Relaxed structures from a DFT study of these cases:
- P on Si's site with added H near the interface of HfO2 on Si(001)
- P on Si's site near the interface of HfO2 on Si(001)

They can include metastable forms and reference structures, such as a clean host or a free molecule. Learned potentials proposed many of the starting structures, and made any amorphous part.

A periodic cell (H5Hf39O90PSi103, charge +1, net moment 1 μB), relaxed in r2SCAN:
238
Lattice="10.8885 0 0 0 10.8885 0 -0.3885 -0.5417 31.6355" pbc="T T T"
O 1.333 9.351 0.158
O 1.197 4.15 0.274
Si 7.642 8.384 0.38
Si 0.163 10.481 0.398
Si 5.364 10.713 0.424
Si 2.411 3.075 0.536
Si 10.873 5.19 0.646
Si 7.45 3.179 0.729
Si 5.832 4.973 0.718
Si 2.395 8.219 0.681
Si 1.238 1.316 1.671
Si 9.329 9.479 1.691
Si 6.538 1.34 1.838
Si 9.307 4.026 1.918
Si 3.979 4.106 1.924
Si 6.697 6.796 1.889
Si 3.931 9.502 1.872
Si 1.143 6.749 1.964
Si 8.016 -0.016 3.104
Si 10.73 2.605 3.137
Si 2.554 0.018 3.167
Si 5.285 8.127 3.221
Si 10.631 8.154 3.196
Si 5.222 2.661 3.281
Si 2.59 5.445 3.265
Si 8.054 5.473 3.285
Si 9.357 1.307 4.534
Si 1.194 4.018 4.522
Si 1.16 9.527 4.513
Si 6.667 9.52 4.52
Si 3.875 1.316 4.621
Si 6.634 4.069 4.569
Si 3.914 6.809 4.616
Si 9.383 6.805 4.646
Si 5.292 -0.04 5.913
Si 10.701 -0.033 5.916
Si 2.527 2.697 5.947
Si 8.011 2.695 5.901
Si 5.274 5.424 5.947
Si 10.76 5.401 5.918
Si 2.521 8.173 5.913
Si 7.988 8.171 5.934
Si 1.161 1.336 7.284
Si 6.64 1.34 7.276
Si 3.906 4.059 7.301
Si 9.376 4.056 7.266
Si 1.2 6.778 7.294
Si 6.635 6.806 7.288
Si 3.911 9.502 7.271
Si 9.351 9.505 7.302
Si 2.547 -0.02 8.61
Si 8.02 5.438 8.604
Si 5.253 8.141 8.65
Si 7.987 -0.02 8.653
Si 5.281 2.698 8.651
Si 10.714 2.703 8.653
Si 2.558 5.425 8.666
Si 10.71 8.134 8.65
Si 3.886 1.33 9.991
Si 9.354 1.339 10.005
Si 1.197 4.051 10.029
Si 6.668 4.095 9.968
Si 3.923 6.771 10.033
Si 9.353 6.768 10.016
Si 1.21 9.504 9.978
Si 6.603 9.514 10.014
Si -0.135 -0.008 11.326
Si 8.031 2.768 11.339
Si 7.947 8.118 11.348
Si 5.208 -0.02 11.378
Si 2.551 2.667 11.398
Si 5.322 5.414 11.376
Si 10.746 5.433 11.385
Si 2.561 8.157 11.353
Si 6.583 1.441 12.62
Si 9.352 9.508 12.588
Si 3.952 4.038 12.724
Si 1.254 6.776 12.722
Si 1.182 1.323 12.783
Si 9.434 4.042 12.761
Si 6.583 6.807 12.789
Si 3.866 9.496 12.781
H 7.171 4.328 13.014
Si 7.978 0.058 13.826
Si 10.68 8.141 13.96
P 5.262 2.688 14.125
Si 7.885 5.309 14.109
Si 2.654 5.41 14.107
Si 2.527 -0.028 14.169
Si -0.119 2.716 14.176
Si 5.185 8.116 14.151
Si 6.673 9.597 15.155
Si 9.238 1.323 15.317
Si 9.441 6.737 15.395
Si 1.113 9.421 15.438
Si 3.962 1.323 15.527
Si 1.294 4.098 15.505
Si 6.54 3.999 15.615
Si 3.906 6.735 15.65
Si 8.088 8.325 16.434
Si 10.311 10.586 16.568
Si 5.551 -0.013 16.743
Si 0.312 5.859 16.717
Si 1.959 7.614 16.671
Si 7.667 2.286 16.793
Si 2.872 2.965 16.864
Si 5.083 5.199 17.121
O 9.172 9.455 17.186
O 6.626 1.107 17.333
O 6.943 7.642 17.317
O 3.969 4.017 17.566
O 4.951 9.91 17.927
O 10.563 0.407 18.025
H 8.331 2.911 17.963
H 2.142 8.028 18.079
O 2.293 2.223 18.182
O -0.033 5.395 18.219
O 5.714 5.733 18.524
Hf 5.963 7.991 19.054
Hf 9.221 10.218 19.319
O 7.712 8.967 19.391
Hf 0.989 1.386 19.468
O 1.659 10.278 19.537
O 3.899 7.883 19.568
Hf 3.665 10.001 19.704
O 10.57 2.83 19.774
O 8.571 6.133 19.84
O 8.082 0.895 19.87
O 4.337 1.058 19.922
O 5.988 3.008 20.027
Hf 10.11 4.847 19.98
Hf 3.964 3.163 20.259
O 10.109 8.728 20.307
O 2.489 4.546 20.481
Hf 6.836 4.938 20.463
O 5.491 9.708 20.593
O 8.511 3.766 20.677
O 6.513 7.109 20.741
O 10.481 0.366 20.783
Hf 6.251 0.871 20.774
O 2.099 1.972 21.054
O 4.821 5.048 21.068
Hf 3.334 6.61 21.143
Hf 8.381 7.84 21.174
Hf 9.207 1.994 21.393
O 0.353 5.278 21.541
Hf 0.857 9.572 21.482
O 1.525 7.641 21.578
O 2.95 10.064 21.629
O 7.627 9.896 21.87
O 7.303 1.925 22.184
O 4.068 2.863 22.265
Hf 1.658 3.811 22.29
O 4.422 7.668 22.324
O 9.143 6.348 22.411
O 6.909 4.936 22.504
O 5.239 0.442 22.636
O -0.222 2.823 22.554
Hf 3.193 0.851 22.759
Hf 5.699 9.11 22.761
O 3.038 5.431 22.934
O 10.193 8.739 22.854
Hf 0.165 6.767 23.005
Hf 5.025 4.531 23.244
O 7.423 7.966 23.236
O 1.085 -0.237 23.254
O 9.231 0.77 23.389
O 2.039 2.261 23.677
Hf 8.625 9.758 23.717
Hf 7.848 6.012 24.024
Hf 0.212 1.481 24.095
Hf 6.787 1.49 24.103
O 0.867 5.041 24.059
O 1.642 7.732 24.345
O 6.005 3.255 24.419
O 6.687 10.356 24.427
O 3.305 -0.256 24.498
O 5.738 6.002 24.515
O 9.939 6.66 24.838
O 4.977 8.596 24.752
Hf 2.623 5.995 24.956
O 3.676 4.244 25.095
O 8.555 4.424 25.214
Hf 1.662 9.574 25.28
O 0.26 2.864 25.544
O 5.13 1.337 25.585
O 8.879 9.622 25.702
O 0.731 0.401 25.796
O 8.008 1.518 25.759
Hf 10.524 4.806 25.773
O 7.659 7.054 25.84
Hf 4.788 10.277 25.904
Hf 5.683 7.262 26.103
Hf 4.392 2.996 26.415
O 1.418 5.664 26.549
O 3.668 6.839 26.489
Hf 9.418 7.775 26.576
O 0.361 8.706 26.739
Hf 7.805 3.295 26.848
O 3.061 9.491 26.793
O 5.946 4.197 26.899
O 6.238 9.204 27.048
Hf 8.022 -0.13 27.311
O 2.518 2.7 27.346
Hf 0.49 1.831 27.367
O 9.783 3.386 27.358
O 9.899 5.995 27.511
O 4.502 0.33 27.94
O 9.829 0.501 27.867
O 7.1 1.703 28.009
Hf 2.343 6.677 28.124
O 6.131 6.739 28.113
O 8.904 8.904 28.216
O 1.443 0.226 28.554
O 7.834 4.326 28.743
O 3.685 5.297 28.68
Hf -0.061 9.727 28.697
O 4.743 2.957 28.766
Hf 3.133 9.938 28.819
Hf 5.867 4.896 28.883
Hf 10.098 4.63 29.023
O 1.652 8.471 29.009
O 0.54 2.982 29.095
O 6.947 -0.437 29.19
Hf 2.516 3.629 29.158
O 1.209 5.376 29.184
O 4.392 8.449 29.244
Hf 6.376 8.485 29.18
Hf 5.646 1.171 29.278
O 7.496 7.359 30.491
O 10.21 10.247 30.519
O 4.432 -0.029 30.646
O 2.788 2.434 30.742
O 5.364 4.868 30.799
H 7.271 2.297 30.886
O 9.775 5.124 30.916
H 2.66 6.997 31.164
O 6.095 9.024 31.581

A periodic cell (H5Hf39O90PSi103, charge +2), relaxed in r2SCAN:
238
Lattice="10.8885 0 0 0 10.8885 0 -0.3885 -0.5417 31.6355" pbc="T T T"
O 1.329 9.36 0.162
O 1.187 4.153 0.284
Si 7.641 8.391 0.384
Si 0.157 10.487 0.394
Si 5.362 10.718 0.422
Si 2.403 3.081 0.534
Si 10.863 5.197 0.642
Si 7.444 3.185 0.727
Si 5.827 4.978 0.715
Si 2.391 8.224 0.675
Si 1.23 1.323 1.666
Si 9.325 9.487 1.69
Si 6.53 1.348 1.837
Si 9.297 4.034 1.916
Si 3.973 4.115 1.922
Si 6.689 6.802 1.887
Si 3.925 9.508 1.866
Si 1.134 6.757 1.957
Si 8.009 -0.009 3.097
Si 10.721 2.61 3.129
Si 2.546 0.024 3.157
Si 5.276 8.132 3.214
Si 10.624 8.162 3.19
Si 5.211 2.668 3.274
Si 2.58 5.452 3.256
Si 8.043 5.478 3.281
Si 9.346 1.316 4.525
Si 1.181 4.028 4.508
Si 1.148 9.539 4.502
Si 6.657 9.528 4.509
Si 3.86 1.327 4.612
Si 6.619 4.079 4.562
Si 3.901 6.819 4.605
Si 9.369 6.818 4.637
Si 5.284 -0.027 5.896
Si 10.686 -0.027 5.906
Si 2.507 2.707 5.933
Si 7.993 2.697 5.888
Si 5.257 5.434 5.935
Si 10.747 5.41 5.902
Si 2.509 8.185 5.897
Si 7.978 8.184 5.928
Si 9.352 4.074 7.24
Si 3.891 9.524 7.246
Si 1.14 1.347 7.27
Si 6.63 1.34 7.266
Si 3.887 4.067 7.282
Si 1.181 6.796 7.272
Si 6.618 6.819 7.27
Si 9.338 9.519 7.3
Si 2.53 -0.009 8.592
Si 5.26 2.7 8.623
Si 10.671 2.705 8.626
Si 2.539 5.436 8.641
Si 8.003 5.45 8.584
Si 10.696 8.142 8.643
Si 5.25 8.178 8.619
Si 7.974 -0.011 8.66
Si 6.641 4.095 9.928
Si 3.873 1.34 9.967
Si 9.323 1.367 10.015
Si 1.127 4.095 9.98
Si 3.883 6.83 9.977
Si 9.324 6.783 10.002
Si 1.185 9.53 9.964
Si 6.586 9.527 10.021
Si 10.735 0.008 11.326
Si 2.468 2.656 11.32
Si 7.987 2.798 11.344
Si 5.333 5.479 11.293
Si 2.531 8.178 11.343
Si 5.176 -0.015 11.38
Si 10.687 5.435 11.386
Si 7.929 8.113 11.354
Si 3.648 4.342 12.373
Si 6.612 1.391 12.615
Si 9.347 9.504 12.585
Si 1.191 6.814 12.693
Si 1.167 1.331 12.793
Si 9.357 4.069 12.783
Si 6.612 6.754 12.81
Si 3.868 9.476 12.777
H 4.546 3.308 13.603
Si 8.002 0.034 13.839
Si 10.668 8.164 13.973
Si 2.593 5.471 14.087
Si 5.211 8.098 14.143
Si 2.543 -0.037 14.164
Si -0.151 2.728 14.16
Si 7.99 5.369 14.186
P 5.485 2.476 14.357
Si 6.695 9.573 15.167
Si 9.261 1.305 15.327
Si 9.464 6.751 15.428
Si 1.132 9.415 15.447
Si 1.298 4.081 15.475
Si 3.973 1.231 15.613
Si 3.93 6.727 15.625
Si 6.661 4.007 15.68
Si 8.112 8.317 16.466
Si 10.337 10.577 16.587
Si 0.344 5.842 16.723
Si 1.991 7.601 16.666
Si 5.59 -0.064 16.793
Si 2.88 2.948 16.849
Si 7.737 2.251 16.859
Si 5.099 5.189 17.112
O 9.188 9.457 17.197
O 6.65 1.089 17.341
O 6.954 7.622 17.32
O 3.985 4.002 17.506
O 10.581 0.403 18.037
H 8.415 2.822 18.043
O 5.009 9.853 17.968
H 2.2 8.015 18.07
O 2.271 2.219 18.151
O 0.001 5.371 18.218
O 5.699 5.73 18.518
Hf 5.975 7.973 19.069
Hf 9.241 10.209 19.337
O 7.73 8.954 19.391
Hf 1.013 1.379 19.485
O 1.68 10.268 19.542
O 3.912 7.866 19.581
Hf 3.681 9.982 19.735
O 10.59 2.82 19.784
O 8.589 6.116 19.834
O 8.102 0.887 19.877
O 4.37 1.039 19.917
O 6.017 3.003 20.024
Hf 10.13 4.836 19.99
Hf 4.003 3.146 20.308
O 10.128 8.715 20.314
O 2.52 4.527 20.493
Hf 6.862 4.92 20.489
O 5.509 9.681 20.617
O 8.539 3.757 20.7
O 6.535 7.088 20.75
O 10.502 0.357 20.791
Hf 6.277 0.833 20.792
O 2.134 1.96 21.062
O 4.848 5.031 21.093
Hf 3.351 6.592 21.16
Hf 8.399 7.83 21.181
Hf 9.225 1.98 21.411
O 0.376 5.271 21.543
Hf 0.872 9.559 21.496
O 1.546 7.63 21.588
O 2.967 10.05 21.645
O 7.65 9.895 21.868
O 7.315 1.909 22.193
O 4.111 2.835 22.294
Hf 1.67 3.803 22.302
O 4.44 7.65 22.337
O 9.161 6.338 22.409
O 6.935 4.918 22.522
O 5.254 0.417 22.649
O -0.202 2.814 22.561
Hf 3.209 0.833 22.786
Hf 5.715 9.093 22.78
O 3.055 5.413 22.946
O 10.212 8.731 22.859
Hf 0.181 6.758 23.013
O 7.445 7.961 23.237
O 1.103 -0.243 23.261
Hf 5.049 4.52 23.271
O 9.253 0.762 23.389
O 2.057 2.255 23.685
Hf 8.643 9.754 23.724
Hf 7.869 6.008 24.032
Hf 0.229 1.472 24.106
Hf 6.795 1.48 24.113
O 0.88 5.032 24.063
O 6.041 3.254 24.449
O 1.655 7.721 24.353
O 6.711 10.344 24.437
O 3.313 -0.273 24.513
O 5.757 5.999 24.521
O 9.952 6.654 24.841
O 4.99 8.59 24.762
Hf 2.636 5.984 24.965
O 3.696 4.235 25.105
O 8.571 4.42 25.216
Hf 1.671 9.56 25.295
O 5.132 1.327 25.577
O 0.277 2.856 25.552
O 8.906 9.616 25.707
O 0.742 0.389 25.805
O 8.025 1.508 25.76
Hf 10.537 4.796 25.778
O 7.673 7.051 25.845
Hf 4.799 10.269 25.916
Hf 5.696 7.254 26.112
Hf 4.403 2.984 26.428
O 3.679 6.833 26.494
O 1.429 5.654 26.554
Hf 9.429 7.768 26.584
Hf 7.81 3.291 26.842
O 0.378 8.691 26.756
O 3.073 9.479 26.805
O 5.951 4.197 26.907
O 6.253 9.2 27.054
Hf 8.035 -0.133 27.31
Hf 0.498 1.824 27.376
O 2.527 2.695 27.352
O 9.787 3.377 27.36
O 9.909 5.985 27.512
O 4.509 0.33 27.94
O 9.839 0.494 27.873
O 7.1 1.699 27.998
Hf 2.345 6.674 28.127
O 6.144 6.737 28.119
O 8.913 8.897 28.221
O 1.45 0.221 28.564
O 7.841 4.32 28.745
O 3.69 5.298 28.684
Hf -0.051 9.72 28.702
O 4.75 2.956 28.774
Hf 3.142 9.934 28.827
Hf 5.876 4.895 28.884
Hf 10.1 4.623 29.022
O 1.665 8.469 29.025
O 0.547 2.98 29.1
O 6.958 -0.435 29.195
Hf 2.522 3.631 29.158
O 1.212 5.374 29.19
Hf 6.392 8.487 29.177
Hf 5.655 1.169 29.275
O 4.412 8.456 29.257
O 7.502 7.362 30.501
O 10.202 10.251 30.52
O 4.433 -0.022 30.649
O 2.788 2.44 30.749
O 5.36 4.874 30.801
H 7.274 2.301 30.887
O 9.766 5.128 30.915
H 2.658 6.999 31.162
O 6.099 9.033 31.595

A periodic cell (H5Hf39O90PSi103, charge +2), relaxed in r2SCAN:
238
Lattice="10.8885 0 0 0 10.8885 0 -0.3885 -0.5417 31.6355" pbc="T T T"
O 1.308 9.332 0.151
O 1.191 4.135 0.259
Si 7.632 8.365 0.367
Si 0.15 10.472 0.398
Si 5.35 10.695 0.412
Si 2.405 3.06 0.518
Si 10.869 5.176 0.64
Si 7.437 3.165 0.712
Si 5.818 4.958 0.714
Si 2.379 8.203 0.661
Si 1.235 1.301 1.657
Si 9.316 9.461 1.676
Si 6.529 1.321 1.817
Si 9.298 4.006 1.897
Si 3.968 4.086 1.913
Si 6.69 6.779 1.877
Si 3.918 9.48 1.852
Si 1.137 6.731 1.953
Si 2.545 -0.003 3.147
Si 8.002 -0.036 3.083
Si 10.719 2.584 3.115
Si 2.58 5.423 3.25
Si 5.272 8.106 3.199
Si 10.619 8.134 3.176
Si 5.211 2.636 3.26
Si 8.048 5.451 3.265
Si 9.347 1.285 4.507
Si 1.18 3.996 4.498
Si 6.625 4.045 4.54
Si 1.149 9.505 4.487
Si 6.654 9.498 4.495
Si 3.865 1.292 4.6
Si 3.905 6.787 4.593
Si 9.375 6.783 4.625
Si 5.279 -0.067 5.887
Si 10.688 -0.057 5.885
Si 2.511 2.672 5.916
Si 7.999 2.67 5.87
Si 5.264 5.396 5.913
Si 10.75 5.377 5.894
Si 2.508 8.149 5.883
Si 7.975 8.149 5.907
Si 6.631 1.31 7.242
Si 9.363 4.03 7.232
Si 3.897 9.476 7.24
Si 1.146 1.308 7.252
Si 3.894 4.032 7.262
Si 1.192 6.754 7.265
Si 6.622 6.777 7.251
Si 9.342 9.483 7.271
Si 2.529 -0.051 8.576
Si 7.977 -0.046 8.622
Si 5.261 2.663 8.604
Si 10.7 2.678 8.617
Si 2.554 5.397 8.629
Si 8.007 5.412 8.565
Si 5.24 8.109 8.61
Si 10.699 8.11 8.616
Si 3.87 1.297 9.948
Si 6.643 4.063 9.91
Si 1.192 9.479 9.949
Si 9.341 1.318 9.973
Si 1.187 4.028 9.981
Si 3.908 6.75 9.999
Si 9.342 6.741 9.973
Si 6.595 9.474 9.97
Si 5.186 -0.076 11.319
Si 10.732 -0.036 11.299
Si 2.526 2.632 11.345
Si 7.996 2.744 11.284
Si 5.307 5.376 11.322
Si 10.731 5.399 11.331
Si 2.538 8.125 11.324
Si 7.937 8.082 11.311
Si 6.58 1.368 12.539
Si 9.334 9.474 12.562
Si 1.167 1.296 12.747
Si 3.919 4.016 12.653
Si 9.391 4.029 12.693
Si 1.219 6.749 12.686
Si 6.6 6.728 12.741
Si 3.862 9.45 12.745
Si 7.96 0.018 13.804
Si 10.667 8.126 13.948
P 5.236 2.623 13.999
Si 2.525 -0.054 14.129
Si -0.154 2.703 14.113
Si 2.611 5.366 14.057
Si 8.052 5.391 14.052
Si 5.219 8.078 14.109
Si 6.663 9.571 15.158
Si 9.246 1.286 15.274
Si 6.754 3.818 15.267
Si 9.425 6.753 15.421
Si 1.092 9.429 15.417
Si 3.952 1.306 15.484
Si 1.241 4.083 15.464
Si 3.804 6.784 15.55
H 5.905 4.794 16.149
Si 8.07 8.324 16.475
Si 10.307 10.584 16.57
Si 5.528 -0.016 16.721
Si 7.686 2.241 16.749
Si 0.295 5.846 16.714
Si 1.907 7.63 16.656
Si 2.819 2.935 16.793
Si 4.759 5.405 17.237
O 9.166 9.462 17.19
O 6.605 1.118 17.287
O 6.926 7.647 17.366
O 3.921 4.02 17.463
H 8.268 2.979 17.893
O 4.929 9.939 17.921
O 10.559 0.426 18.013
O 2.255 2.176 18.095
H 2.197 8.008 18.055
O -0.027 5.388 18.218
O 5.528 5.829 18.554
Hf 5.953 8.054 19.11
Hf 9.237 10.247 19.327
O 7.722 9.003 19.407
Hf 0.997 1.419 19.473
O 1.655 10.305 19.533
O 3.878 7.932 19.592
Hf 3.654 10.046 19.715
O 10.57 2.854 19.767
O 8.566 6.144 19.841
O 8.092 0.926 19.867
O 4.375 1.09 19.938
O 6.018 3.068 20.028
Hf 10.113 4.868 19.997
Hf 4.014 3.185 20.348
O 10.119 8.75 20.308
O 2.53 4.57 20.487
Hf 6.863 4.954 20.547
O 5.496 9.719 20.588
O 8.536 3.791 20.731
O 10.49 0.392 20.781
Hf 6.277 0.848 20.802
O 6.525 7.129 20.758
O 2.123 2.008 21.046
O 4.847 5.073 21.138
Hf 3.339 6.638 21.174
Hf 8.397 7.874 21.189
Hf 9.214 2.006 21.418
O 0.374 5.308 21.539
Hf 0.861 9.596 21.492
O 1.534 7.668 21.594
O 2.951 10.092 21.63
O 7.621 9.94 21.875
O 7.302 1.934 22.202
O 4.103 2.866 22.32
Hf 1.66 3.84 22.302
O 4.427 7.697 22.345
O 9.151 6.37 22.408
O -0.209 2.848 22.554
O 6.936 4.933 22.557
O 5.238 0.436 22.651
Hf 3.192 0.856 22.793
O 10.192 8.765 22.849
Hf 5.705 9.131 22.802
O 3.037 5.454 22.953
Hf 0.171 6.792 23.016
O 7.442 8 23.241
O 1.095 -0.203 23.252
Hf 5.031 4.562 23.301
O 9.253 0.793 23.383
O 2.045 2.291 23.68
Hf 8.633 9.791 23.734
Hf 0.22 1.509 24.108
Hf 6.778 1.513 24.128
O 0.864 5.065 24.066
Hf 7.87 6.047 24.05
O 1.638 7.757 24.354
O 6.705 10.378 24.443
O 3.303 -0.244 24.514
O 6.011 3.281 24.472
O 5.757 6.04 24.529
O 9.94 6.688 24.842
O 4.986 8.626 24.768
Hf 2.618 6.025 24.978
O 3.687 4.282 25.113
O 8.563 4.454 25.228
Hf 1.658 9.591 25.306
O 5.12 1.351 25.592
O 0.272 2.891 25.552
O 8.898 9.649 25.71
O 0.73 0.423 25.8
O 8.017 1.541 25.759
Hf 10.531 4.829 25.787
O 7.668 7.092 25.852
Hf 4.779 10.298 25.936
Hf 5.69 7.288 26.126
Hf 4.407 3.023 26.432
O 3.671 6.874 26.495
O 1.421 5.696 26.566
Hf 9.425 7.798 26.595
O 0.366 8.726 26.754
O 3.054 9.516 26.811
Hf 7.811 3.317 26.857
O 5.957 4.23 26.913
O 6.238 9.225 27.062
Hf 8.028 -0.111 27.322
O 2.526 2.725 27.348
Hf 0.496 1.854 27.378
O 9.789 3.409 27.364
O 9.901 6.017 27.519
O 9.83 0.529 27.876
O 4.502 0.346 27.955
O 7.091 1.717 28.003
Hf 2.363 6.71 28.149
O 6.142 6.76 28.12
O 8.907 8.931 28.223
O 1.443 0.252 28.561
O 3.698 5.316 28.678
Hf -0.059 9.753 28.709
O 4.752 2.975 28.762
O 7.842 4.338 28.753
Hf 5.881 4.918 28.895
Hf 3.131 9.964 28.85
Hf 10.11 4.652 29.029
O 1.648 8.502 29.029
O 0.55 3.007 29.097
O 6.945 -0.419 29.203
Hf 2.527 3.652 29.16
O 1.22 5.402 29.193
O 4.369 8.438 29.221
Hf 6.36 8.504 29.192
Hf 5.651 1.191 29.289
O 7.484 7.345 30.476
O 10.201 10.265 30.525
O 4.412 -0.046 30.634
O 2.793 2.429 30.728
O 5.342 4.865 30.801
H 7.254 2.289 30.865
O 9.771 5.134 30.919
H 2.642 6.984 31.141
O 6.08 9.005 31.559

A periodic cell (H5Hf39O90PSi103, charge +2), relaxed in r2SCAN:
238
Lattice="10.8885 0 0 0 10.8885 0 -0.3885 -0.5417 31.6355" pbc="T T T"
O 1.356 9.329 0.171
O 1.215 4.125 0.286
Si 7.661 8.366 0.373
Si 0.184 10.455 0.4
Si 5.388 10.702 0.427
Si 2.432 3.051 0.529
Si 7.479 3.156 0.731
Si 5.856 4.947 0.717
Si 0.002 5.166 0.651
Si 2.422 8.195 0.679
Si 1.264 1.29 1.672
Si 9.352 9.45 1.693
Si 6.568 1.317 1.844
Si 9.331 4 1.928
Si 4.006 4.074 1.923
Si 6.724 6.77 1.888
Si 3.959 9.476 1.873
Si 1.17 6.722 1.965
Si 8.042 -0.046 3.106
Si 10.759 2.575 3.142
Si 2.579 -0.012 3.168
Si 5.311 8.096 3.222
Si 10.657 8.125 3.197
Si 5.248 2.631 3.282
Si 2.618 5.412 3.263
Si 8.078 5.446 3.292
Si 9.382 1.278 4.532
Si 1.222 3.991 4.523
Si 1.183 9.499 4.514
Si 6.692 9.489 4.52
Si 3.901 1.286 4.621
Si 6.656 4.038 4.57
Si 3.938 6.777 4.615
Si 9.408 6.78 4.65
Si 5.317 -0.074 5.916
Si 10.721 -0.065 5.919
Si 8.037 2.661 5.904
Si 5.296 5.384 5.949
Si 10.788 5.37 5.922
Si 2.546 8.139 5.914
Si 8.013 8.144 5.943
Si 2.558 2.667 5.952
Si 1.177 1.314 7.276
Si 6.66 1.309 7.277
Si 3.926 4.03 7.314
Si 9.395 4.032 7.262
Si 1.221 6.754 7.297
Si 6.648 6.774 7.28
Si 3.929 9.475 7.268
Si 9.368 9.487 7.312
Si 2.564 -0.047 8.606
Si 8.035 5.405 8.606
Si 5.266 8.096 8.643
Si 8.004 -0.045 8.677
Si 5.309 2.654 8.669
Si 10.748 2.688 8.653
Si 2.578 5.394 8.685
Si 10.729 8.107 8.657
Si 3.903 1.282 9.993
Si 9.4 1.32 10.005
Si 1.218 4.029 10.047
Si 6.697 4.056 9.973
Si 3.948 6.737 10.045
Si 9.375 6.731 10.01
Si 6.627 9.446 10.009
Si 1.233 9.477 9.973
Si -0.101 -0.032 11.328
Si 5.208 -0.143 11.365
Si 2.584 2.642 11.419
Si 8.117 2.748 11.353
Si 5.338 5.361 11.398
Si 10.745 5.401 11.405
Si 2.564 8.119 11.361
Si 7.967 8.058 11.354
H 5.388 2.592 11.66
Si 6.327 1.648 12.445
Si 9.317 9.533 12.556
Si 1.218 6.787 12.727
Si 1.18 1.331 12.788
Si 3.929 4.049 12.763
Si 9.386 4.08 12.809
Si 6.614 6.741 12.804
Si 3.855 9.46 12.794
Si 7.924 0.1 13.759
Si 10.654 8.189 13.967
Si 2.619 5.442 14.127
Si 2.536 -0.011 14.178
Si -0.128 2.74 14.179
P 5.222 2.756 14.23
Si 7.971 5.377 14.197
Si 5.195 8.08 14.152
Si 6.612 9.661 15.097
Si 9.186 1.361 15.262
Si 9.422 6.794 15.411
Si 1.097 9.461 15.436
Si 1.258 4.135 15.526
Si 3.93 1.362 15.566
Si 6.561 4.051 15.634
Si 3.881 6.767 15.66
Si 8.065 8.399 16.427
Si 10.279 -0.248 16.552
Si 0.295 5.91 16.75
Si 1.947 7.668 16.689
Si 5.523 0.022 16.753
Si 7.665 2.312 16.798
Si 2.853 3.022 16.9
Si 5.084 5.253 17.125
O 9.133 9.52 17.16
O 6.62 1.13 17.314
O 6.868 7.755 17.258
O 3.976 4.066 17.556
O 4.929 9.939 17.92
O 10.534 0.462 18.002
H 8.367 2.892 17.966
H 2.133 8.101 18.09
O 2.296 2.297 18.231
O -0.042 5.441 18.245
O 5.725 5.795 18.516
Hf 5.949 8.025 19.074
Hf 9.208 10.252 19.322
O 7.717 8.976 19.373
Hf 0.973 1.419 19.482
O 1.639 10.311 19.52
O 3.887 7.906 19.567
Hf 3.643 10.023 19.707
O 10.549 2.858 19.774
O 8.548 6.151 19.828
O 8.062 0.917 19.871
O 4.322 1.077 19.92
O 5.974 3.033 20.018
Hf 10.09 4.872 20.003
Hf 3.948 3.182 20.266
O 10.104 8.755 20.291
O 2.476 4.563 20.488
Hf 6.825 4.961 20.475
O 5.487 9.726 20.574
O 8.496 3.788 20.696
O 10.464 0.391 20.779
Hf 6.23 0.894 20.777
O 6.507 7.141 20.756
O 2.081 1.986 21.064
O 4.809 5.07 21.064
Hf 3.317 6.627 21.148
Hf 8.383 7.865 21.179
Hf 9.19 2.013 21.406
Hf 0.84 9.586 21.48
O 0.348 5.294 21.551
O 1.511 7.659 21.576
O 2.931 10.08 21.62
O 7.629 9.897 21.858
O 7.284 1.94 22.19
O 4.058 2.874 22.266
Hf 1.648 3.826 22.302
O 4.404 7.691 22.322
O 9.133 6.356 22.4
O 6.896 4.946 22.51
O 5.224 0.443 22.63
O -0.234 2.838 22.558
Hf 3.18 0.858 22.767
O 10.177 8.749 22.838
Hf 5.698 9.116 22.76
O 3.03 5.45 22.936
Hf 0.155 6.781 23.01
O 7.423 7.979 23.244
O 1.072 -0.225 23.252
Hf 5.012 4.545 23.25
O 9.218 0.785 23.385
O 2.029 2.272 23.682
Hf 8.617 9.772 23.722
Hf 7.841 6.022 24.026
Hf 0.2 1.492 24.099
Hf 6.779 1.502 24.113
O 0.86 5.053 24.063
O 1.628 7.745 24.345
O 5.977 3.262 24.43
O 6.685 10.367 24.416
O 3.294 -0.249 24.501
O 5.732 6.013 24.515
O 4.976 8.606 24.75
O 9.928 6.67 24.835
Hf 2.614 6.01 24.96
O 3.665 4.26 25.092
O 8.548 4.431 25.215
Hf 1.653 9.583 25.285
O 0.254 2.872 25.547
O 5.128 1.337 25.59
O 8.877 9.63 25.703
O 0.72 0.407 25.796
O 8.004 1.528 25.761
Hf 10.516 4.813 25.774
O 7.653 7.058 25.844
Hf 4.781 10.281 25.907
Hf 5.677 7.27 26.106
Hf 4.395 3.009 26.404
O 3.661 6.848 26.493
O 1.41 5.673 26.551
Hf 9.409 7.78 26.58
O 0.354 8.712 26.746
O 3.056 9.494 26.795
Hf 7.804 3.304 26.856
O 5.946 4.209 26.899
O 6.235 9.212 27.047
Hf 8.02 -0.119 27.315
O 2.518 2.708 27.34
Hf 0.489 1.837 27.37
O 9.782 3.393 27.364
O 9.894 6.001 27.514
O 4.498 0.332 27.945
O 9.827 0.507 27.874
O 7.097 1.712 28.012
Hf 2.334 6.678 28.127
O 6.126 6.746 28.114
O 8.895 8.91 28.218
O 1.441 0.229 28.555
O 7.831 4.333 28.749
O 3.683 5.305 28.688
Hf -0.061 9.73 28.691
O 4.741 2.964 28.76
Hf 3.132 9.937 28.819
Hf 5.864 4.903 28.883
Hf 10.098 4.634 29.025
O 1.654 8.472 29.013
O 0.543 2.985 29.099
O 6.946 -0.429 29.191
Hf 2.52 3.629 29.154
O 1.205 5.377 29.189
Hf 6.388 8.49 29.176
Hf 5.64 1.177 29.276
O 4.406 8.467 29.259
O 7.506 7.346 30.484
O 10.224 10.224 30.528
O 4.452 -0.022 30.666
O 2.801 2.421 30.733
O 5.37 4.849 30.805
H 7.313 2.272 30.893
O 9.782 5.102 30.93
H 2.683 6.975 31.16
O 6.12 9.014 31.59
